When gaseous Ti(OMe)4(SMe2)⁻ (doublet, anion of: (dimethyl sulfide)tetramethoxotitanium) is calculated with ωB97X-D3(BJ), the Hirshfeld charge q(Ti) is 0.40 e, the lowest Hirshfeld group charge among the methoxy ligands is -0.38 e, the maximum methoxo ligand charge (Hirshfeld) is -0.37 e, the q_Hirshfeld(SMe₂) is 0.08 e, the Hirshfeld spin on Ti is 0.89 and the minimum Hirshfeld spin population on a single methoxide ligand is 0.01.